Simulation summary

With r2SCAN, we obtain for monoclinic Ag₂InSb₂Sn (Cm, #8) (remark: doubtful) a mixing enthalpy with respect to Ima2 AgInSb and Ima2 AgSnSb of -3.119 meV per atom.